DFT results

Q: What does PBEsol give for B4Nb3 (Immm, no. 71)?
A: The D(E) averaged from about 0.2 eV below to about 0.2 eV above EF is 0.287 states/eV per atom.

Task: estimate the rSCAN result for Ni2PtTi (P4/mmm, no. 123) (-3% isotropic strain within the (001) plane) (remark: doubtful: the average over energy may be far from the value at the Fermi level itself, and can even change the other way).
Answer: D(E) averaged from about 0.2 eV below to about 0.2 eV above EF 0.224 states/eV per atom

Q: What does TASK give for Hf2NbSe2Te4 (P3m1, no. 156) (+3% isotropic strain within the (0001) plane)?
A: The D(E) averaged from about 0.2 eV below to about 0.2 eV above EF is 0.314 states/eV per atom.

Task: estimate the LDA result for Cu (+3% axial strain in the [001] direction).
Answer: D(E) averaged from about 0.2 eV below to about 0.2 eV above EF 0.288 states/eV per atom, avg. Fermi velocity vF 11.16 10⁵ m/s, total energy per atom referenced to zero strain 2.955 meV/atom and stress along the uniaxial loading direction (positive for tension) 3.047 GPa

Q: What does HISS give for PdTa (R-3m, no. 166)?
A: The D(E) averaged from about 0.2 eV below to about 0.2 eV above EF is 0.729 states/eV per atom, the avg. Fermi velocity vF is 5.586 10⁵ m/s, the isotropic shear modulus μ (Hill approximation) is 51.97 GPa, the modulus of elasticity (Hill average) is 144.0 GPa, the relative energy vs. the P4/nmm polymorph is 388.1 meV/atom and the Voigt-Reuss-Hill Poisson ratio ν_VRH is 0.385.

Task: estimate the HSE03 result for C3Ru2Ta2 (C2/m, no. 12).
Answer: D(E) averaged from about 0.2 eV below to about 0.2 eV above EF 0.285 states/eV per atom

Q: What does r2SCAN+D3(BJ) give for AsCaRu (P4/nmm, no. 129)?
A: The D(E) averaged from about 0.2 eV below to about 0.2 eV above EF is 0.682 states/eV per atom, the isotropic shear modulus μ (Hill approximation) is 49.08 GPa, the modulus of elasticity (Hill average) is 123.9 GPa, the stiffness matrix element C11 is 184.3 GPa, the stiffness matrix element C12 is 59.78 GPa and the stiffness matrix element C13 is 61.83 GPa.

Q: What does HSE06 give for B2DyFe3 (P6/mmm, no. 191)?
A: The D(E) averaged from about 0.2 eV below to about 0.2 eV above EF is 0.268 states/eV per atom, the electron spin polarization in an energy window around EF is 24.33 % and the largest local spin magnetic moment μ_spin is 4.801 Bohr magnetons.

Task: estimate the PBEsol result for TaSi (Cmmm).
Answer: D(E) averaged from about 0.2 eV below to about 0.2 eV above EF 0.411 states/eV per atom and avg. Fermi velocity vF 8.331 10⁵ m/s

Task: estimate the TASK result for Sc2ZrPd (P4/mmm) (+1% biaxial strain in the (001) plane) (remark: doubtful: the average over energy may be far from the value at the Fermi level itself, and can even change the other way).
Answer: D(E) averaged from about 0.2 eV below to about 0.2 eV above EF 0.990 states/eV per atom

Q: What does r2SCAN+D3(BJ) give for MoNbSe6W (Cm, no. 8)?
A: The D(E) averaged from about 0.2 eV below to about 0.2 eV above EF is 0.391 states/eV per atom.

Q: What does r2SCAN give for LiMgLa2Ru2Si4 (C222)?
A: The D(E) averaged from about 0.2 eV below to about 0.2 eV above EF is 0.695 states/eV per atom.

Task: estimate the r2SCAN+rVV10 result for MnSe3Ta (P21/m, no. 11) (remark: doubtful: it relaxed to a cell whose proportions differ from the given one's by over 8%).
Answer: D(E) averaged from about 0.2 eV below to about 0.2 eV above EF 0.488 states/eV per atom and largest local spin magnetic moment μ_spin 4.186 Bohr magnetons

Task: estimate the HSE06 result for Cu4Sc3 (I4/mmm, no. 139) (biaxially strained by +1.6% in the (001) plane, cell otherwise fixed).
Answer: D(E) averaged from about 0.2 eV below to about 0.2 eV above EF 0.388 states/eV per atom, electron spin polarization in an energy window around EF 17.69 %, largest local spin magnetic moment μ_spin 0.317 Bohr magnetons, total energy per atom referenced to zero strain 5.009 meV/atom and avg. in-plane stress (+ = tension) 2.850 GPa

Task: estimate the r2SCAN result for CrTiCl5 (Immm).
Answer: D(E) averaged from about 0.2 eV below to about 0.2 eV above EF 0.443 states/eV per atom and electron spin polarization in an energy window around EF 100 %

Q: What does r2SCAN-L give for Co5MoNiTa (P4/mmm, no. 123)?
A: The D(E) averaged from about 0.2 eV below to about 0.2 eV above EF is 0.457 states/eV per atom, the electron spin polarization in an energy window around EF is -44.34 % and the largest local spin magnetic moment μ_spin is 0.442 Bohr magnetons.

Task: estimate the PBEsol result for Co4Ir3Pt (P4mm, no. 99).
Answer: D(E) averaged from about 0.2 eV below to about 0.2 eV above EF 1.300 states/eV per atom, electron spin polarization in an energy window around EF -14.48 %, largest local spin magnetic moment μ_spin 1.672 Bohr magnetons and orbital magnetic moment of the most magnetic element 0.057 Bohr magnetons

Q: What does HSE06 give for CuIrNi6 (P4/mmm, no. 123)?
A: The D(E) averaged from about 0.2 eV below to about 0.2 eV above EF is 0.337 states/eV per atom, the electron spin polarization in an energy window around EF is -22.22 % and the largest local spin magnetic moment μ_spin is 0.983 Bohr magnetons.

Task: estimate the LDA result for CoIr2Zr (P4/mmm, no. 123) (-3.6% isotropic strain within the (100) plane) (remark: doubtful: the average over energy may be far from the value at the Fermi level itself, and can even change the other way).
Answer: D(E) averaged from about 0.2 eV below to about 0.2 eV above EF 0.903 states/eV per atom

Q: What does r2SCAN+SOC give for BaCoCu2 (R-3m, no. 166)?
A: The D(E) averaged from about 0.2 eV below to about 0.2 eV above EF is 0.551 states/eV per atom, the largest local spin magnetic moment μ_spin is 2.010 Bohr magnetons and the maximum absolute m_orb over all atomic sites is 0.067 Bohr magnetons.

Q: What does MGGAC give for OTi6 (P-31m, no. 162)?
A: The D(E) averaged from about 0.2 eV below to about 0.2 eV above EF is 0.616 states/eV per atom.

Task: estimate the r2SCAN result for YReNi4 (F-43m) (on the lattice of YMnNi4).
Answer: D(E) averaged from about 0.2 eV below to about 0.2 eV above EF 0.782 states/eV per atom, electron spin polarization in an energy window around EF -67.53 % and largest local spin magnetic moment μ_spin 1.975 Bohr magnetons

Task: estimate the optPBE-vdW result for AuBa2Pd4Sb3 (P-4m2, no. 115).
Answer: D(E) averaged from about 0.2 eV below to about 0.2 eV above EF 0.514 states/eV per atom

Q: What does TM give for TaPt6Ge (P4/mmm)?
A: The D(E) averaged from about 0.2 eV below to about 0.2 eV above EF is 0.597 states/eV per atom.